{"formula": "AgBr(100)/SrS2(112) interface", "xc": "r2SCAN+rVV10", "work of separation [J/m²]": 0.72, "shortest distance across [Å]": 2.56, "interface dipole [eV]": 0.82}
{"formula": "NbAs2(20-1)/CuAlSe2(101) interface", "xc": "r2SCAN+rVV10", "remark": "this method failed a lab check: work of separation", "work of separation [J/m²]": 0.90}
{"formula": "Cmcm KCuO2(010) on Pmc21 AlInN2(010) [wurtzite (10-10)]", "xc": "r2SCAN+rVV10", "work of separation [J/m²]": 0.49, "shortest distance across [Å]": 2.69, "interface dipole [eV]": -1.47}
{"formula": "NbN(001) covered by Rh(111)", "xc": "r2SCAN+rVV10", "work of separation [J/m²]": 3.61, "work of adhesion (at most twice the metal's surface energy) [J/m²]": 3.61, "contact angle [degrees]": 69, "spacing [Å]": 2.15}
{"formula": "P63/mmc VP(10-10) on Pmmn TaNi3(010)", "xc": "r2SCAN+rVV10", "work of separation [J/m²]": 4.61, "shortest distance across [Å]": 2.31, "contact potential [eV]": 0.46}
{"formula": "Mo2C(101)/MoP(10-11) interface", "xc": "r2SCAN+rVV10", "work of separation [J/m²]": 4.09, "shortest distance across [Å]": 2.20, "contact potential [eV]": -0.04}
{"formula": "NiGe(210) covered by Os(0001)", "xc": "r2SCAN+rVV10", "work of separation [J/m²]": 3.28, "work of adhesion (at most twice the metal's surface energy) [J/m²]": 3.28, "contact angle [degrees]": 96, "spacing [Å]": 1.89}
{"formula": "GeS(100)/AgYTe2(101) interface", "xc": "r2SCAN+rVV10", "work of separation [J/m²]": 0.36, "shortest distance across [Å]": 2.71, "interface dipole [eV]": -0.59}
{"formula": "TaGe2(10-10)/CuAlTe2(110) interface", "xc": "r2SCAN+rVV10", "remark": "this method failed a lab check: work of separation", "work of separation [J/m²]": 1.34}
{"formula": "P63/m Nb3Te4(10-10) on Fm-3m Th(100)", "xc": "r2SCAN+rVV10", "work of separation [J/m²]": 2.07, "shortest distance across [Å]": 3.20, "contact potential [eV]": 0.07}
{"formula": "Pm-3m KMgH3(110) on Fd-3m CoAl2O4(110)", "xc": "r2SCAN+rVV10", "work of separation [J/m²]": 2.21, "shortest distance across [Å]": 1.67, "interface dipole [eV]": -1.50}
{"formula": "Nb3Au(100)/cubic C(100) interface", "xc": "r2SCAN+rVV10", "remark": "this method failed a lab check: work of separation", "work of separation [J/m²]": 5.25}